Computed values

r2SCAN gives Ba3Y2O5Cl2 (space group #139) a mean Bader charge (Ba) of 1.56 e, a mean Bader charge (Y) of 2.15 e, a mean Bader charge (O) of -1.47 e and a mean Bader charge (Cl) of -0.83 e.